[EAM (force field)] tetragonal Co₂NiCu(100) slab [I-4m2], 7.0 Å film: surface formation energy = 1.89 J/m2
[PBEsol] orthorhombic Ba₂GaAsP(100) slab [Pmmn], 8.6 Å film: surface formation energy = 0.43 J/m2
[HISS] monoclinic KGaSe₂(001) slab [C2/c], 10.7 Å film (remark: doubtful: it includes the strain energy of another functional's geometry): surface formation energy = 0.32 J/m2
[PET-OMat-S (machine-learned potential)] orthorhombic BaSrCdPBi(110) slab [Cmc2₁], 13.3 Å film: surface formation energy = 0.56 J/m2
[N12] monoclinic CsCuAs(010) slab [C2/m], 6.2 Å film (remark: doubtful: it includes the strain energy of another functional's geometry): surface formation energy = 0.38 J/m2
[LDA] trigonal PbGeTeO₆(11-20) slab [P312], 7.7 Å film (remark: doubtful: it includes the strain energy of another functional's geometry): surface formation energy = 1.40 J/m2
[PET-OMat-S (machine-learned potential)] monoclinic Ba₅SnS₆(010) slab [C2/m], 6.6 Å film: surface formation energy = 0.66 J/m2
[PBEsol] orthorhombic NbIr(001) slab [Pmma], 9.6 Å film: surface formation energy = 2.62 J/m2
[PET-MAD-S 1.6 (machine-learned potential)] V6W5Mo [Immm], (001) surface, 19.3 Å film: surface formation energy = 3.34 J/m2
[LDA] B1 yttrium monosulfide(001) slab, 8.2 Å film: surface formation energy = 0.78 J/m2
[HSE06] monoclinic ordered Mg₀.₂Zn₀.₈Se₀.₈Te₀.₂(010) slab [Cm], 8.2 Å film: surface formation energy = 0.34 J/m2
[r2SCAN] Ge6SiC [R3m], (11-20) surface, 3.8 Å film: surface formation energy = 0.67 J/m2